Computed values

1. triclinic C₁₃H₁₀Br₂FNO (P-1): r2SCAN+rVV10 mean Bader basin volume (C) 10.0 Å³, mean Bader basin volume (H) 5.6 Å³, mean Bader basin volume (O) 19.0 Å³, mean Bader basin volume (N) 13.3 Å³, mean Bader basin volume (Br) 37.6 Å³, mean Bader basin volume (F) 15.9 Å³